First-principles data

Crystal; Symmetry; System; Theory; Density of states within about 0.4 eV of the Fermi level [states/eV per atom]
monoclinic HfTiO; P2/m; (1,1) superlattice; TPSS; 0.360